The (100) surface of Cd3Zn2SeTe4 in Imm2 (8.8 Å film) was studied in WC, where its electron affinity (EA) equals 3.64 eV.
The (010) surface of eta-AuSn4 in Ccce (17.6 Å film) was studied in LDA (remark: doubtful), where its density of electronic states g(E) within roughly 0.2 eV on either side of the Fermi level equals 0.527 states/eV per atom.